First-principles data

Formula  Case  Theory  Remark  BE(Ge 3d5/2) relative to E_vac of the surface prior to adsorption (single-line experimental calibration) [eV]  XPS chemical shift of Ge 3d5/2 from the substrate component [eV]
Ge(100)-(2×1):H with H–Ge–Ge–H dimers  surface Ge atom (bonded to H and 2 Ge, and to F of the adsorbate; level with the adsorbate-free surface's top heavy atom) beside reacted NF3 (split into F2N (on Ge) and F (on Ge)), adsorbed at a surface density of 0.78 × 10¹⁴ per cm²  HSE06 ΔSCF on r2SCAN+rVV10 geometries  a 3p hole stands in for the 3d one; other products may be lower  34.69  0.99